Relaxed structures from a DFT study of the etch step (*Ge)2Ge(OH)2 + HF(g) → (*Ge)GeF(OH)2 + *GeH (HF breaking the Ge-Ge back bond; once the site has reacted with 1 H2O) on Ge(100)-(2×1), with one H on each dimer atom

They can include metastable forms, forms that only their symmetry keeps from distorting, and reference structures, such as a clean host or a free molecule. Many lattices were held, and may come from another functional. Learned potentials proposed many of the starting structures, and made any amorphous part.

A slab (1 F, 56 Ge, 27 H and 2 O atoms), relaxed in r2SCAN+rVV10 with the first 32 atoms held:
86
Lattice="11.3135 0 0 0 11.3135 0 0 0 25" pbc="T T F"
H 3.677 0.849 6.007
H 9.331 0.846 6
H 4.808 1.98 6.007
H 10.467 1.982 6
H 0.846 3.674 6
H 6.505 3.677 6.007
H 1.982 4.811 6
H 7.637 4.808 6.007
H 3.674 6.503 6
H 9.334 6.505 6.007
H 4.811 7.639 6
H 10.465 7.637 6.007
H 0.849 9.334 6.007
H 6.503 9.331 6
H 1.98 10.465 6.007
H 7.639 10.467 6
Ge 2.828 0 6.937
Ge 8.485 0 6.937
Ge 0 2.828 6.937
Ge 5.657 2.828 6.937
Ge 2.828 5.657 6.937
Ge 8.485 5.657 6.937
Ge 0 8.485 6.937
Ge 5.657 8.485 6.937
Ge 1.414 1.414 8.352
Ge 7.071 1.414 8.352
Ge 4.243 4.243 8.352
Ge 9.899 4.243 8.352
Ge 1.414 7.071 8.352
Ge 7.071 7.071 8.352
Ge 4.243 9.899 8.352
Ge 9.899 9.899 8.352
Ge 11.294 0.019 9.761
Ge 2.83 2.843 9.766
Ge 8.517 2.797 9.764
Ge 0.003 5.642 9.76
Ge 5.631 5.683 9.764
Ge 2.855 8.459 9.763
Ge 8.468 8.487 9.766
Ge 5.672 11.307 9.76
Ge 4.27 1.432 11.139
Ge 7.074 4.242 11.085
Ge 9.873 7.04 11.14
Ge 1.417 9.897 11.09
Ge 1.417 4.248 11.211
Ge 7.062 9.893 11.218
Ge 9.906 1.408 11.267
Ge 4.244 7.074 11.273
Ge 2.831 0.001 12.464
Ge 5.708 2.861 12.519
Ge 8.445 5.608 12.531
Ge 0 8.476 12.46
Ge 0.038 2.847 12.684
Ge 2.792 5.654 12.695
Ge 5.662 8.519 12.711
Ge 8.455 11.286 12.685
Ge 1.493 1.342 14.007
Ge 7.023 1.458 14.037
Ge 4.248 4.147 13.996
Ge 9.859 4.28 14.027
Ge 7.13 7.03 14.032
Ge 1.341 7.161 14.03
Ge 9.983 9.842 13.991
Ge 4.155 9.983 14.03
Ge 9.055 7.949 15.239
Ge 5.131 0.528 15.292
Ge 3.349 2.285 15.296
Ge 5.531 5.705 15.339
Ge 10.807 6.161 15.285
Ge 2.288 9.028 15.292
Ge 0.526 10.796 15.261
Ge 8.634 2.681 15.398
H 9.686 1.623 15.811
O 4.277 6.864 15.917
H 4.654 7.433 16.601
H 5.499 0.144 16.745
H 2.968 2.685 16.738
H 8.036 3.289 16.669
H 8.708 8.368 16.72
H 0.129 11.187 16.704
O 6.198 4.908 16.796
H 11.153 5.815 16.75
H 2.586 8.735 16.777
H 7.292 8.025 17.275
H 6.386 5.575 17.47
F 6.477 7.758 17.67

A slab (1 F, 56 Ge, 27 H and 2 O atoms), relaxed in r2SCAN+rVV10 with the first 32 atoms held:
86
Lattice="11.3135 0 0 0 11.3135 0 0 0 25" pbc="T T F"
H 3.677 0.849 6.007
H 9.331 0.846 6
H 4.808 1.98 6.007
H 10.467 1.982 6
H 0.846 3.674 6
H 6.505 3.677 6.007
H 1.982 4.811 6
H 7.637 4.808 6.007
H 3.674 6.503 6
H 9.334 6.505 6.007
H 4.811 7.639 6
H 10.465 7.637 6.007
H 0.849 9.334 6.007
H 6.503 9.331 6
H 1.98 10.465 6.007
H 7.639 10.467 6
Ge 2.828 0 6.937
Ge 8.485 0 6.937
Ge 0 2.828 6.937
Ge 5.657 2.828 6.937
Ge 2.828 5.657 6.937
Ge 8.485 5.657 6.937
Ge 0 8.485 6.937
Ge 5.657 8.485 6.937
Ge 1.414 1.414 8.352
Ge 7.071 1.414 8.352
Ge 4.243 4.243 8.352
Ge 9.899 4.243 8.352
Ge 1.414 7.071 8.352
Ge 7.071 7.071 8.352
Ge 4.243 9.899 8.352
Ge 9.899 9.899 8.352
Ge 0.015 5.639 9.742
Ge 5.668 0.006 9.783
Ge 11.291 0.019 9.761
Ge 2.828 2.847 9.769
Ge 8.509 2.794 9.762
Ge 5.629 5.68 9.764
Ge 2.854 8.455 9.761
Ge 8.461 8.5 9.763
Ge 7.088 4.258 11.086
Ge 9.916 7.07 11.091
Ge 1.424 9.9 11.084
Ge 4.278 1.475 11.174
Ge 1.396 4.235 11.208
Ge 7.043 9.878 11.241
Ge 9.889 1.397 11.264
Ge 4.23 7.055 11.271
Ge 8.522 5.629 12.453
Ge 0.007 8.489 12.459
Ge 2.844 11.306 12.454
Ge 5.735 2.917 12.58
Ge 0.021 2.823 12.684
Ge 2.748 5.655 12.69
Ge 5.641 8.476 12.726
Ge 8.454 11.275 12.698
Ge 7.219 7.023 13.942
Ge 1.45 1.281 13.982
Ge 4.149 4.135 14.035
Ge 9.874 4.302 14.003
Ge 1.32 7.16 14.038
Ge 9.952 9.8 14.005
Ge 4.147 9.963 14.027
Ge 7.014 1.446 14.055
H 6.525 5.916 14.766
Ge 5.106 0.509 15.289
Ge 3.279 2.215 15.276
Ge 10.792 6.174 15.298
Ge 9.023 7.937 15.283
Ge 2.276 9.026 15.295
Ge 0.486 10.765 15.261
Ge 8.478 2.863 15.39
F 4.687 7.299 15.672
Ge 4.5 5.56 15.985
H 9.385 1.994 16.288
H 7.624 3.722 16.351
H 5.479 0.142 16.743
H 2.917 2.606 16.722
O 2.868 5.515 16.693
H 11.151 5.793 16.75
H 8.597 8.328 16.716
H 0.106 11.189 16.7
H 2.601 8.703 16.766
H 6.477 5.132 17.112
O 5.556 5.251 17.372
H 2.85 5.937 17.56

A slab (1 F, 56 Ge, 27 H and 2 O atoms), relaxed in r2SCAN+rVV10 with the first 32 atoms held:
86
Lattice="11.3135 0 0 0 11.3135 0 0 0 25" pbc="T T F"
H 3.677 0.849 6.007
H 9.331 0.846 6
H 4.808 1.98 6.007
H 10.467 1.982 6
H 0.846 3.674 6
H 6.505 3.677 6.007
H 1.982 4.811 6
H 7.637 4.808 6.007
H 3.674 6.503 6
H 9.334 6.505 6.007
H 4.811 7.639 6
H 10.465 7.637 6.007
H 0.849 9.334 6.007
H 6.503 9.331 6
H 1.98 10.465 6.007
H 7.639 10.467 6
Ge 2.828 0 6.937
Ge 8.485 0 6.937
Ge 0 2.828 6.937
Ge 5.657 2.828 6.937
Ge 2.828 5.657 6.937
Ge 8.485 5.657 6.937
Ge 0 8.485 6.937
Ge 5.657 8.485 6.937
Ge 1.414 1.414 8.352
Ge 7.071 1.414 8.352
Ge 4.243 4.243 8.352
Ge 9.899 4.243 8.352
Ge 1.414 7.071 8.352
Ge 7.071 7.071 8.352
Ge 4.243 9.899 8.352
Ge 9.899 9.899 8.352
Ge 11.292 0.021 9.763
Ge 2.83 2.843 9.763
Ge 8.516 2.798 9.764
Ge 0.005 5.642 9.759
Ge 5.631 5.686 9.764
Ge 2.853 8.463 9.763
Ge 8.47 8.485 9.767
Ge 5.674 11.303 9.761
Ge 4.269 1.429 11.133
Ge 7.075 4.244 11.084
Ge 9.878 7.042 11.139
Ge 1.416 9.898 11.092
Ge 1.42 4.249 11.209
Ge 7.065 9.889 11.222
Ge 9.901 1.407 11.27
Ge 4.249 7.083 11.271
Ge 5.708 2.86 12.511
Ge 8.443 5.614 12.527
Ge 11.311 8.482 12.463
Ge 2.836 11.311 12.464
Ge 0.04 2.846 12.68
Ge 2.793 5.666 12.686
Ge 5.66 8.523 12.725
Ge 8.464 11.273 12.694
Ge 1.493 1.341 14
Ge 7.005 1.442 14.031
Ge 4.246 4.154 13.982
Ge 9.881 4.306 14.016
Ge 7.171 7.063 14.038
Ge 1.339 7.163 14.025
Ge 9.973 9.815 14.014
Ge 4.163 10.001 14.047
Ge 5.119 0.544 15.321
Ge 3.342 2.297 15.285
Ge 8.67 2.655 15.341
Ge 5.634 5.653 15.323
Ge 10.799 6.189 15.294
Ge 9.04 7.966 15.325
Ge 2.286 9.037 15.289
Ge 0.52 10.797 15.258
H 9.713 1.602 15.78
O 4.493 6.875 16.088
H 5.307 8.134 16.382
F 5.893 8.905 16.454
H 2.948 2.717 16.72
H 8.133 3.213 16.683
H 11.185 5.793 16.738
H 0.138 11.183 16.707
H 5.481 0.222 16.781
H 6.805 4.246 16.803
H 8.674 8.336 16.773
H 2.592 8.712 16.767
O 6.178 4.977 16.885
H 4.158 6.507 16.917

A slab (1 F, 56 Ge, 27 H and 2 O atoms), relaxed in r2SCAN+rVV10 with the first 32 atoms held:
86
Lattice="11.3135 0 0 0 11.3135 0 0 0 25" pbc="T T F"
H 3.677 0.849 6.007
H 9.331 0.846 6
H 4.808 1.98 6.007
H 10.467 1.982 6
H 0.846 3.674 6
H 6.505 3.677 6.007
H 1.982 4.811 6
H 7.637 4.808 6.007
H 3.674 6.503 6
H 9.334 6.505 6.007
H 4.811 7.639 6
H 10.465 7.637 6.007
H 0.849 9.334 6.007
H 6.503 9.331 6
H 1.98 10.465 6.007
H 7.639 10.467 6
Ge 2.828 0 6.937
Ge 8.485 0 6.937
Ge 0 2.828 6.937
Ge 5.657 2.828 6.937
Ge 2.828 5.657 6.937
Ge 8.485 5.657 6.937
Ge 0 8.485 6.937
Ge 5.657 8.485 6.937
Ge 1.414 1.414 8.352
Ge 7.071 1.414 8.352
Ge 4.243 4.243 8.352
Ge 9.899 4.243 8.352
Ge 1.414 7.071 8.352
Ge 7.071 7.071 8.352
Ge 4.243 9.899 8.352
Ge 9.899 9.899 8.352
Ge 11.289 0.024 9.765
Ge 2.831 2.842 9.764
Ge 8.515 2.798 9.766
Ge 0.003 5.641 9.758
Ge 5.633 5.683 9.764
Ge 2.851 8.463 9.762
Ge 8.471 8.482 9.767
Ge 5.673 11.308 9.759
Ge 4.275 1.436 11.139
Ge 7.076 4.244 11.088
Ge 9.874 7.034 11.143
Ge 1.415 9.9 11.091
Ge 1.409 4.239 11.205
Ge 7.071 9.898 11.212
Ge 9.9 1.41 11.277
Ge 4.247 7.082 11.263
Ge 2.839 0 12.461
Ge 5.715 2.863 12.525
Ge 8.443 5.606 12.539
Ge 11.303 8.485 12.456
Ge 0.026 2.857 12.694
Ge 2.784 5.661 12.67
Ge 5.662 8.532 12.698
Ge 8.454 11.282 12.698
Ge 1.489 1.336 13.996
Ge 4.229 4.155 13.982
Ge 1.321 7.15 14.01
Ge 7.157 7.08 14.013
Ge 9.961 9.807 14.012
Ge 4.173 9.996 14.032
Ge 7.018 1.456 14.057
Ge 9.855 4.288 14.055
Ge 5.126 0.534 15.315
Ge 3.343 2.283 15.284
Ge 5.664 5.634 15.282
Ge 10.785 6.186 15.3
Ge 9.024 7.961 15.322
Ge 2.285 9.037 15.257
Ge 0.512 10.791 15.254
Ge 8.741 2.567 15.383
H 9.835 1.467 15.463
H 3.713 6.719 16.145
O 4.63 6.628 16.435
O 6.702 4.8 16.474
F 5.809 8.834 16.531
H 5.304 8.008 16.575
H 2.953 2.701 16.723
H 11.189 5.82 16.747
H 2.634 8.658 16.719
H 0.166 11.15 16.718
H 5.469 0.197 16.778
H 8.383 2.924 16.827
H 8.648 8.339 16.766
H 6.189 4.521 17.243

A slab (1 F, 56 Ge, 27 H and 2 O atoms), relaxed in r2SCAN+rVV10 with the first 32 atoms held:
86
Lattice="11.3135 0 0 0 11.3135 0 0 0 25" pbc="T T F"
H 3.677 0.849 6.007
H 9.331 0.846 6
H 4.808 1.98 6.007
H 10.467 1.982 6
H 0.846 3.674 6
H 6.505 3.677 6.007
H 1.982 4.811 6
H 7.637 4.808 6.007
H 3.674 6.503 6
H 9.334 6.505 6.007
H 4.811 7.639 6
H 10.465 7.637 6.007
H 0.849 9.334 6.007
H 6.503 9.331 6
H 1.98 10.465 6.007
H 7.639 10.467 6
Ge 2.828 0 6.937
Ge 8.485 0 6.937
Ge 0 2.828 6.937
Ge 5.657 2.828 6.937
Ge 2.828 5.657 6.937
Ge 8.485 5.657 6.937
Ge 0 8.485 6.937
Ge 5.657 8.485 6.937
Ge 1.414 1.414 8.352
Ge 7.071 1.414 8.352
Ge 4.243 4.243 8.352
Ge 9.899 4.243 8.352
Ge 1.414 7.071 8.352
Ge 7.071 7.071 8.352
Ge 4.243 9.899 8.352
Ge 9.899 9.899 8.352
Ge 11.292 0.021 9.764
Ge 2.829 2.844 9.764
Ge 8.516 2.797 9.764
Ge 0.003 5.643 9.757
Ge 5.628 5.685 9.764
Ge 2.852 8.463 9.764
Ge 8.47 8.485 9.766
Ge 5.672 11.307 9.759
Ge 4.272 1.434 11.137
Ge 7.074 4.243 11.081
Ge 9.879 7.043 11.139
Ge 1.415 9.899 11.095
Ge 1.413 4.247 11.206
Ge 7.064 9.896 11.214
Ge 9.903 1.409 11.271
Ge 4.241 7.077 11.271
Ge 2.838 0 12.466
Ge 5.71 2.863 12.517
Ge 8.451 5.606 12.52
Ge -0.001 8.479 12.467
Ge 0.032 2.856 12.686
Ge 2.779 5.657 12.687
Ge 5.662 8.522 12.703
Ge 8.46 11.279 12.689
Ge 1.48 1.335 14.002
Ge 7.029 1.461 14.035
Ge 4.253 4.17 13.98
Ge 9.861 4.294 14.032
Ge 7.161 7.056 14.004
Ge 1.332 7.156 14.034
Ge 9.973 9.824 14.006
Ge 4.159 9.978 14.035
Ge 3.367 2.274 15.25
Ge 5.147 0.519 15.293
Ge 5.573 5.733 15.294
Ge 10.788 6.182 15.295
Ge 9.033 7.962 15.289
Ge 2.295 9.023 15.293
Ge 0.525 10.784 15.262
Ge 8.669 2.655 15.388
H 9.74 1.587 15.721
O 4.537 7.024 15.992
H 3.855 6.61 16.543
H 2.995 2.667 16.722
H 8.127 3.199 16.713
O 6.156 4.777 16.702
H 8.635 8.34 16.735
H 0.138 11.177 16.708
H 5.49 0.172 16.759
H 11.144 5.817 16.753
H 2.592 8.711 16.774
H 2.861 4.307 16.988
F 2.624 5.203 17.14
H 6.553 5.35 17.37

A slab (1 F, 56 Ge, 27 H and 2 O atoms), relaxed in r2SCAN+rVV10 with the first 32 atoms held:
86
Lattice="11.3135 0 0 0 11.3135 0 0 0 25" pbc="T T F"
H 3.677 0.849 6.007
H 9.331 0.846 6
H 4.808 1.98 6.007
H 10.467 1.982 6
H 0.846 3.674 6
H 6.505 3.677 6.007
H 1.982 4.811 6
H 7.637 4.808 6.007
H 3.674 6.503 6
H 9.334 6.505 6.007
H 4.811 7.639 6
H 10.465 7.637 6.007
H 0.849 9.334 6.007
H 6.503 9.331 6
H 1.98 10.465 6.007
H 7.639 10.467 6
Ge 2.828 0 6.937
Ge 8.485 0 6.937
Ge 0 2.828 6.937
Ge 5.657 2.828 6.937
Ge 2.828 5.657 6.937
Ge 8.485 5.657 6.937
Ge 0 8.485 6.937
Ge 5.657 8.485 6.937
Ge 1.414 1.414 8.352
Ge 7.071 1.414 8.352
Ge 4.243 4.243 8.352
Ge 9.899 4.243 8.352
Ge 1.414 7.071 8.352
Ge 7.071 7.071 8.352
Ge 4.243 9.899 8.352
Ge 9.899 9.899 8.352
Ge 11.292 0.021 9.763
Ge 2.828 2.844 9.766
Ge 8.516 2.798 9.764
Ge 0.008 5.639 9.758
Ge 5.628 5.685 9.764
Ge 2.85 8.462 9.764
Ge 8.47 8.484 9.765
Ge 5.67 11.312 9.758
Ge 4.27 1.435 11.14
Ge 7.07 4.241 11.082
Ge 9.881 7.04 11.135
Ge 1.414 9.898 11.095
Ge 1.418 4.248 11.215
Ge 7.065 9.899 11.206
Ge 9.904 1.409 11.27
Ge 4.237 7.073 11.27
Ge 2.833 0.001 12.466
Ge 5.705 2.865 12.52
Ge 8.451 5.605 12.517
Ge -0.001 8.475 12.465
Ge 0.033 2.852 12.688
Ge 2.791 5.653 12.703
Ge 5.656 8.533 12.687
Ge 8.456 11.28 12.684
Ge 1.49 1.342 14.006
Ge 7.018 1.452 14.028
Ge 4.257 4.154 14.007
Ge 9.852 4.284 14.032
Ge 7.145 7.059 13.985
Ge 1.336 7.155 14.034
Ge 9.979 9.835 13.999
Ge 4.157 9.981 14.031
Ge 9.043 7.949 15.248
Ge 5.131 0.526 15.293
Ge 3.351 2.282 15.289
Ge 5.578 5.742 15.3
Ge 10.797 6.164 15.292
Ge 2.29 9.022 15.292
Ge 0.528 10.791 15.262
Ge 8.649 2.652 15.385
H 9.714 1.586 15.743
O 4.284 6.784 15.986
H 4.696 7.471 16.532
H 5.496 0.171 16.75
H 2.975 2.679 16.736
H 8.089 3.211 16.697
O 6.512 5.162 16.724
H 8.654 8.326 16.719
H 0.129 11.173 16.707
H 11.142 5.82 16.758
H 2.602 8.726 16.772
H 7.006 8.457 16.982
F 6.113 8.704 17.131
H 5.923 4.796 17.395

A slab (1 F, 56 Ge, 27 H and 2 O atoms), relaxed in r2SCAN+rVV10 with the first 32 atoms held:
86
Lattice="11.3135 0 0 0 11.3135 0 0 0 25" pbc="T T F"
H 3.677 0.849 6.007
H 9.331 0.846 6
H 4.808 1.98 6.007
H 10.467 1.982 6
H 0.846 3.674 6
H 6.505 3.677 6.007
H 1.982 4.811 6
H 7.637 4.808 6.007
H 3.674 6.503 6
H 9.334 6.505 6.007
H 4.811 7.639 6
H 10.465 7.637 6.007
H 0.849 9.334 6.007
H 6.503 9.331 6
H 1.98 10.465 6.007
H 7.639 10.467 6
Ge 2.828 0 6.937
Ge 8.485 0 6.937
Ge 0 2.828 6.937
Ge 5.657 2.828 6.937
Ge 2.828 5.657 6.937
Ge 8.485 5.657 6.937
Ge 0 8.485 6.937
Ge 5.657 8.485 6.937
Ge 1.414 1.414 8.352
Ge 7.071 1.414 8.352
Ge 4.243 4.243 8.352
Ge 9.899 4.243 8.352
Ge 1.414 7.071 8.352
Ge 7.071 7.071 8.352
Ge 4.243 9.899 8.352
Ge 9.899 9.899 8.352
Ge 0.016 5.638 9.741
Ge 5.669 0.004 9.784
Ge 11.291 0.02 9.761
Ge 2.832 2.843 9.769
Ge 8.507 2.795 9.763
Ge 5.631 5.679 9.763
Ge 2.855 8.455 9.76
Ge 8.462 8.499 9.764
Ge 7.089 4.26 11.088
Ge 9.916 7.065 11.092
Ge 1.426 9.901 11.083
Ge 4.284 1.475 11.177
Ge 1.4 4.234 11.206
Ge 7.046 9.879 11.244
Ge 9.889 1.398 11.264
Ge 4.236 7.06 11.268
Ge 8.519 5.632 12.457
Ge 0.004 8.491 12.455
Ge 2.85 11.303 12.454
Ge 5.74 2.918 12.585
Ge 0.016 2.831 12.681
Ge 2.755 5.658 12.682
Ge 5.649 8.473 12.73
Ge 8.451 11.28 12.702
Ge 1.446 1.284 13.972
Ge 4.159 4.152 14.035
Ge 9.864 4.296 14.007
Ge 7.214 7.017 13.956
Ge 1.317 7.154 14.028
Ge 9.945 9.794 14.004
Ge 4.157 9.963 14.032
Ge 7.032 1.464 14.071
H 6.509 5.897 14.745
Ge 5.119 0.516 15.291
Ge 3.284 2.215 15.253
Ge 10.791 6.171 15.293
Ge 9.021 7.933 15.294
Ge 2.265 9.031 15.278
Ge 0.478 10.771 15.256
Ge 8.526 2.835 15.424
Ge 4.551 5.496 16.033
O 4.947 7.232 16.055
H 9.507 1.888 16.151
H 7.745 3.635 16.476
H 2.91 2.603 16.709
H 11.171 5.792 16.741
H 4.385 7.644 16.727
H 8.609 8.324 16.728
H 0.116 11.182 16.701
H 5.455 0.16 16.757
H 2.589 8.698 16.755
O 2.998 5.583 16.915
F 5.653 4.707 17.147
H 2.692 4.715 17.203

A slab (1 F, 56 Ge, 27 H and 2 O atoms), relaxed in r2SCAN+rVV10 with the first 32 atoms held:
86
Lattice="11.3135 0 0 0 11.3135 0 0 0 25" pbc="T T F"
H 3.677 0.849 6.007
H 9.331 0.846 6
H 4.808 1.98 6.007
H 10.467 1.982 6
H 0.846 3.674 6
H 6.505 3.677 6.007
H 1.982 4.811 6
H 7.637 4.808 6.007
H 3.674 6.503 6
H 9.334 6.505 6.007
H 4.811 7.639 6
H 10.465 7.637 6.007
H 0.849 9.334 6.007
H 6.503 9.331 6
H 1.98 10.465 6.007
H 7.639 10.467 6
Ge 2.828 0 6.937
Ge 8.485 0 6.937
Ge 0 2.828 6.937
Ge 5.657 2.828 6.937
Ge 2.828 5.657 6.937
Ge 8.485 5.657 6.937
Ge 0 8.485 6.937
Ge 5.657 8.485 6.937
Ge 1.414 1.414 8.352
Ge 7.071 1.414 8.352
Ge 4.243 4.243 8.352
Ge 9.899 4.243 8.352
Ge 1.414 7.071 8.352
Ge 7.071 7.071 8.352
Ge 4.243 9.899 8.352
Ge 9.899 9.899 8.352
Ge 0.015 5.638 9.742
Ge 5.668 0.003 9.784
Ge 11.29 0.021 9.761
Ge 2.832 2.842 9.768
Ge 8.507 2.796 9.764
Ge 5.632 5.679 9.763
Ge 2.855 8.456 9.759
Ge 8.462 8.499 9.764
Ge 7.087 4.259 11.089
Ge 9.912 7.063 11.094
Ge 1.426 9.902 11.082
Ge 4.283 1.473 11.176
Ge 1.399 4.231 11.204
Ge 7.047 9.879 11.246
Ge 9.888 1.399 11.266
Ge 4.235 7.06 11.267
Ge 8.516 5.629 12.462
Ge 0.002 8.493 12.452
Ge 2.847 11.304 12.455
Ge 5.74 2.914 12.583
Ge 0.019 2.83 12.683
Ge 2.754 5.656 12.676
Ge 5.648 8.473 12.733
Ge 8.448 11.282 12.706
Ge 1.456 1.293 13.977
Ge 4.152 4.142 14.023
Ge 9.867 4.295 14.009
Ge 7.218 7.022 13.962
Ge 1.315 7.152 14.018
Ge 9.947 9.797 14.005
Ge 4.16 9.972 14.033
Ge 7.025 1.462 14.074
H 6.515 5.909 14.768
Ge 5.107 0.528 15.299
Ge 3.277 2.23 15.278
Ge 10.799 6.166 15.293
Ge 9.033 7.933 15.294
Ge 2.257 9.036 15.261
Ge 0.477 10.781 15.256
Ge 8.524 2.832 15.42
Ge 4.579 5.489 16.003
H 9.503 1.885 16.149
O 4.991 7.222 16.179
H 7.742 3.635 16.472
F 2.921 5.575 16.636
H 4.238 7.662 16.6
H 2.902 2.637 16.717
H 11.186 5.79 16.738
H 8.62 8.323 16.729
H 2.592 8.686 16.737
H 0.121 11.176 16.707
H 5.457 0.155 16.757
O 5.515 4.596 17.217
H 5.747 5.168 17.959

A slab (1 F, 56 Ge, 27 H and 2 O atoms), relaxed in r2SCAN+rVV10 with the first 32 atoms held:
86
Lattice="11.3135 0 0 0 11.3135 0 0 0 25" pbc="T T F"
H 3.677 0.849 6.007
H 9.331 0.846 6
H 4.808 1.98 6.007
H 10.467 1.982 6
H 0.846 3.674 6
H 6.505 3.677 6.007
H 1.982 4.811 6
H 7.637 4.808 6.007
H 3.674 6.503 6
H 9.334 6.505 6.007
H 4.811 7.639 6
H 10.465 7.637 6.007
H 0.849 9.334 6.007
H 6.503 9.331 6
H 1.98 10.465 6.007
H 7.639 10.467 6
Ge 2.828 0 6.937
Ge 8.485 0 6.937
Ge 0 2.828 6.937
Ge 5.657 2.828 6.937
Ge 2.828 5.657 6.937
Ge 8.485 5.657 6.937
Ge 0 8.485 6.937
Ge 5.657 8.485 6.937
Ge 1.414 1.414 8.352
Ge 7.071 1.414 8.352
Ge 4.243 4.243 8.352
Ge 9.899 4.243 8.352
Ge 1.414 7.071 8.352
Ge 7.071 7.071 8.352
Ge 4.243 9.899 8.352
Ge 9.899 9.899 8.352
Ge 0.016 5.637 9.743
Ge 5.669 0.004 9.783
Ge 11.292 0.019 9.76
Ge 2.831 2.843 9.769
Ge 8.507 2.795 9.763
Ge 5.629 5.681 9.763
Ge 2.855 8.453 9.76
Ge 8.463 8.498 9.764
Ge 7.089 4.261 11.087
Ge 9.915 7.064 11.094
Ge 1.424 9.898 11.082
Ge 4.282 1.473 11.176
Ge 1.401 4.234 11.207
Ge 7.047 9.879 11.241
Ge 9.891 1.399 11.262
Ge 4.235 7.06 11.271
Ge 8.519 5.628 12.46
Ge 0.006 8.488 12.457
Ge 2.847 11.3 12.453
Ge 5.744 2.911 12.58
Ge 0.017 2.83 12.681
Ge 2.753 5.658 12.688
Ge 5.649 8.477 12.727
Ge 8.458 11.276 12.698
Ge 1.44 1.275 13.973
Ge 4.16 4.137 14.03
Ge 9.866 4.293 14.009
Ge 7.215 7.021 13.951
Ge 1.322 7.161 14.036
Ge 9.954 9.796 14.006
Ge 4.149 9.957 14.032
Ge 7.035 1.456 14.062
H 6.503 5.929 14.766
Ge 3.284 2.2 15.246
Ge 5.124 0.506 15.284
Ge 10.792 6.17 15.292
Ge 9.024 7.934 15.286
Ge 2.284 9.016 15.309
Ge 0.493 10.755 15.261
Ge 8.518 2.832 15.418
F 4.68 7.234 15.81
Ge 4.507 5.493 16.023
H 9.491 1.892 16.167
H 7.722 3.639 16.455
H 2.917 2.605 16.702
H 11.163 5.793 16.743
H 8.609 8.324 16.722
H 0.108 11.188 16.695
H 5.46 0.16 16.753
H 2.607 8.686 16.777
O 2.943 5.591 16.886
H 2.565 4.715 17.028
O 5.739 5.01 17.206
H 5.482 5.314 18.086

A slab (1 F, 56 Ge, 27 H and 2 O atoms), relaxed in r2SCAN+rVV10 with the first 32 atoms held:
86
Lattice="11.3135 0 0 0 11.3135 0 0 0 25" pbc="T T F"
H 3.677 0.848 6.007
H 9.331 0.846 6
H 4.808 1.98 6.007
H 10.467 1.982 6
H 0.846 3.674 6
H 6.505 3.677 6.007
H 1.982 4.811 6
H 7.637 4.808 6.007
H 3.674 6.503 6
H 9.334 6.505 6.007
H 4.811 7.639 6
H 10.465 7.637 6.007
H 0.848 9.334 6.007
H 6.503 9.331 6
H 1.98 10.465 6.007
H 7.639 10.467 6
Ge 2.828 0 6.937
Ge 8.485 0 6.937
Ge 0 2.828 6.937
Ge 5.657 2.828 6.937
Ge 2.828 5.657 6.937
Ge 8.485 5.657 6.937
Ge 0 8.485 6.937
Ge 5.657 8.485 6.937
Ge 1.414 1.414 8.352
Ge 7.071 1.414 8.352
Ge 4.243 4.243 8.352
Ge 9.899 4.243 8.352
Ge 1.414 7.071 8.352
Ge 7.071 7.071 8.352
Ge 4.243 9.899 8.352
Ge 9.899 9.899 8.352
Ge 5.675 11.297 9.743
Ge 11.293 0.022 9.762
Ge 8.519 2.805 9.763
Ge 2.814 2.851 9.764
Ge 11.307 5.647 9.785
Ge 5.635 5.684 9.765
Ge 2.859 8.459 9.76
Ge 8.468 8.483 9.771
Ge 4.247 1.398 11.094
Ge 7.054 4.224 11.089
Ge 1.412 9.887 11.084
Ge 1.433 4.268 11.243
Ge 9.834 7.03 11.18
Ge 7.079 9.915 11.209
Ge 9.915 1.425 11.266
Ge 4.256 7.082 11.27
Ge 5.679 2.797 12.459
Ge 0.007 8.467 12.455
Ge 2.82 11.31 12.458
Ge 8.394 5.571 12.589
Ge 0.032 2.863 12.704
Ge 2.839 5.667 12.728
Ge 5.654 8.563 12.689
Ge 8.48 11.3 12.685
Ge 1.518 1.37 14.009
Ge 7.014 1.452 14.01
Ge 4.295 4.106 13.957
Ge 1.348 7.158 14.032
Ge 7.162 7.157 14.039
Ge 10.029 9.871 13.975
Ge 4.156 10.001 14.036
Ge 9.849 4.281 14.074
H 5.411 4.812 14.749
Ge 5.14 0.53 15.299
Ge 3.378 2.301 15.296
Ge 10.799 6.193 15.293
Ge 9.102 8.03 15.255
Ge 2.279 9.049 15.283
Ge 0.541 10.837 15.261
Ge 8.47 2.797 15.428
Ge 5.827 6.782 16.046
O 4.092 6.382 16.068
H 9.407 1.82 16.175
H 7.66 3.589 16.465
H 5.521 0.147 16.745
H 2.984 2.714 16.729
H 3.676 6.947 16.735
H 8.711 8.405 16.709
H 0.126 11.201 16.705
H 11.159 5.854 16.758
H 2.612 8.724 16.76
O 5.74 8.341 16.916
F 6.617 5.689 17.168
H 6.607 8.646 17.207
